Formula & Case & Theory & Beryllium–iodine distance [angstrom] \\
\hline
gaseous BeI & name: beryllium monoiodide & ωB97X-D3(BJ) & 2.184 \\